r2SCAN predicts that garnet-type Ca3In2Si3O12 has a highest polar longitudinal optical phonon frequency of 978 cm^-1.
r2SCAN and r2SCAN+rVV10 predicts that Ba2SiSe4 (P21/m) has a highest polar longitudinal optical phonon frequency of 451 cm^-1.
r2SCAN and HSE06 predicts that SrCu(SeO3)2 (C2/c) has a highest polar longitudinal optical phonon frequency of 865 cm^-1.
r2SCAN gives BaCaGaF7 (P2/c) a highest polar longitudinal optical phonon frequency of 581 cm^-1.
r2SCAN predicts that sodalite-type Li4Al3Ge3O12Br has a highest polar longitudinal optical phonon frequency of 908 cm^-1.
r2SCAN predicts that ZnGeF6 (R-3) has a highest polar longitudinal optical phonon frequency of 690 cm^-1.
r2SCAN gives scheelite-type SrCrO4 a highest polar longitudinal optical phonon frequency of 993 cm^-1.
r2SCAN+U and HSE06 gives PbFe3(PO4)(SO4)(OH)6 (R3m) a highest polar longitudinal optical phonon frequency of 3548 cm^-1.
r2SCAN+U and HSE06 predicts that NiGeF6 (P-31c) has a highest polar longitudinal optical phonon frequency of 691 cm^-1.
r2SCAN gives KAgO (I4/mmm) a highest polar longitudinal optical phonon frequency of 547 cm^-1.
r2SCAN and r2SCAN+rVV10 gives defect chalcopyrite HgGa2Te4 a highest polar longitudinal optical phonon frequency of 225 cm^-1.
r2SCAN predicts that Ca2TiO(PO4)2 (Cc) has a highest polar longitudinal optical phonon frequency of 1195 cm^-1.